With ωB97X-D3(BJ), we obtain for gaseous Ni(MeCp)2⁻ (doublet, anion of: bis(methylcyclopentadienyl)nickel) a Hirshfeld charge on the Ni atom of 0.14 e, a least positive Hirshfeld charge on one methylcyclopentadienyl ligand of -0.57 e, a most positive Hirshfeld charge on one methylcyclopentadienyl ligand of -0.56 e, a Hirshfeld spin population on the Ni atom of 0.88 and a Hirshfeld spin population on each methylcyclopentadienyl ligand of 0.06.
With ωB97X-D3(BJ), we obtain for gaseous Ni(CO)2(SMe2) (name: dicarbonyl(dimethyl sulfide)nickel) a Hirshfeld charge on the Ni atom of -0.10 e, a Hirshfeld charge on each carbonyl ligand of -0.06 e and a Hirshfeld charge on the dimethyl sulfide ligand of 0.22 e.
Calculations on gaseous Ni(C2H4)(CO) (name: carbonyl(ethylene)nickel) with ωB97X-D3(BJ) yield a Hirshfeld charge on the Ni atom of 0.07 e, a Hirshfeld charge on the ethylene ligand of -0.02 e and a Hirshfeld charge on the carbonyl ligand of -0.05 e.
With ωB97X-D3(BJ), we obtain for gaseous Ni(CO)2(CNMe)⁻ (doublet, anion of: dicarbonyl(methyl isocyanide)nickel) a Hirshfeld charge on the Ni atom of -0.19 e, a Hirshfeld charge on each carbonyl ligand of -0.23 e, a Hirshfeld charge on the methyl isocyanide ligand of -0.34 e, a Hirshfeld spin population on the Ni atom of 0.07, a Hirshfeld spin population on each carbonyl ligand of 0.20 and a Hirshfeld spin population on the methyl isocyanide ligand of 0.53.